First-principles data

At the r2SCAN+SOC level, Sr₂SeF₂ (I4/mmm) (remark: doubtful) shows a direction-averaged hole mass m_h (harmonic mean) of 0.780 m₀.
According to DFT-r2SCAN, PbSrBr₄ (P4/mmm) (remark: doubtful) has a direction-averaged hole mass m_h (harmonic mean) of 0.990 m₀.